compound	space group	system	functional	remark	result	experiment
Au2AgIn2Sn	P-4m2	neutral indium-on-silver antisite defect, 24-atom cell	HSE06	doubtful	D(E) averaged from about 0.4 eV below to about 0.4 eV above EF 0.285 states/eV per atom	-
NbIn	I4/mmm	-	mBEEF	-	D(E) averaged from about 0.4 eV below to about 0.4 eV above EF 0.618 states/eV per atom	-
NbW2Ge2Si4	Fmm2	-	HISS	-	D(E) averaged from about 0.4 eV below to about 0.4 eV above EF 0.173 states/eV per atom	-
magnetite (triiron tetraoxide)	Fd-3m	-	LDA+SOC	-	D(E) averaged from about 0.4 eV below to about 0.4 eV above EF 1.181 states/eV per atom; max. atomic spin moment ms 3.179 μB; maximum on-site orbital magnetic moment (absolute value) 0.107 μB	ordered moment = 4 μB (powder, for Fe, 298 K, A (tetrahedral) site, room temperature uncertain)
Sc2NiAl8	P4/mmm	-	rev-vdW-DF2	-	D(E) averaged from about 0.4 eV below to about 0.4 eV above EF 0.330 states/eV per atom	-
Cs2NaNbOF5	I4mm	-	HSE06	doubtful: the average over energy may be far from the value at the Fermi level itself, and can even change the other way	D(E) averaged from about 0.4 eV below to about 0.4 eV above EF 0.278 states/eV per atom	-
HfPt3Se8	P-3m1	neutral Se vacancy (site 4 of 4), 36-atom cell	HSE06+D3(BJ)	-	D(E) averaged from about 0.4 eV below to about 0.4 eV above EF 0.170 states/eV per atom	-
NbWS3Te	Pmm2	Sb substituting for W (10-fold site), 1 in 4	rVV10	-	D(E) averaged from about 0.4 eV below to about 0.4 eV above EF 0.440 states/eV per atom	-
Sr2Pd4Zn3Al	P-4m2	neutral zinc vacancy (4-fold site), 30-atom cell	r²SCAN+rVV10	-	D(E) averaged from about 0.4 eV below to about 0.4 eV above EF 0.344 states/eV per atom	-
Sr2IrNi3Sn4	P-4m2	Pd substituting for Ni (4-fold site), 1 in 12	BEEF-vdW	-	D(E) averaged from about 0.4 eV below to about 0.4 eV above EF 0.607 states/eV per atom	-
TaW4Mo	P21/m	-	LDA	-	D(E) averaged from about 0.4 eV below to about 0.4 eV above EF 0.440 states/eV per atom	-
MnFe3	P63/mmc	iron-site chromium, 1 in 18	r2SCAN	doubtful: the cells may differ in a second way, such as a distortion that only some of them made, so their differences needn't come from the stated change	D(E) averaged from about 0.4 eV below to about 0.4 eV above EF 0.711 states/eV per atom; spin polarization around the Fermi energy -58.82 %	-
Zr2MoSi6	C222	neutral zirconium vacancy, 36-atom cell	r²SCAN+SOC	-	D(E) averaged from about 0.4 eV below to about 0.4 eV above EF 0.321 states/eV per atom	-
AgSn4	Ccce	-	revTPSS	-	D(E) averaged from about 0.4 eV below to about 0.4 eV above EF 0.469 states/eV per atom	-
TaMo3S4Se4	-	sulfur-site phosphorus (site 2 of 4) in a sheet, 1 in 12	r2SCAN	-	D(E) averaged from about 0.4 eV below to about 0.4 eV above EF 0.350 states/eV per atom	-
Sc2Rh4Cu2B	I4/mmm	neutral scandium-on-rhodium antisite defect, 36-atom cell	HSE06	-	D(E) averaged from about 0.4 eV below to about 0.4 eV above EF 0.205 states/eV per atom	-